crystal  symmetry  system  functional  remark  result
tetragonal WPtAl intermetallic  I-4m2, #119  neutral Al monovacancy (next to 4 Al, 4 Pt and 4 W), 24-atom host supercell  PBEsol  -  DOS within ~0.4 eV of EF 0.555 states/eV per atom
tetragonal Pt4Pd4SiGe3  I4mm, #107  -  PBEsol  -  volume per atom 15.4 Å³/atom
monoclinic MgC2 (magnesium carbide)  C2/m, #12  -  BEEF-vdW  -  conduction-band effective mass 0.49 m₀
InAl4AsSb4  R3m  neutral Al-on-As antisite, 70-atom cell, from the pure elements  PBEsol  doubtful  defect formation enthalpy ΔHf 2.37 eV
cubic Mg7TiH16 (magnesium titanium hydride)  Fm-3m, #225  neutral interstitial Ti, vs. pure elements, 24 atoms/cell  PBEsol  -  defect formation enthalpy ΔHf 0.56 eV
V2MoTe6  C2/m  -  rVV10  -  DOS within ~0.2 eV of EF 0.447 states/eV per atom
tetragonal Ca2RuIr3Si4 (calcium ruthenium iridium silicide)  P-4m2, #115  Y incorporated on the Ca sublattice, substituted fraction x = 1/8  BEEF-vdW  -  DOS within ~0.4 eV of EF 0.462 states/eV per atom
monoclinic BaLaAgS3 (barium lanthanum silver sulfide)  P2_1/m, #11  (010) slab, 4.2 Å thick layer  BLYP  -  ionization potential 3.86 eV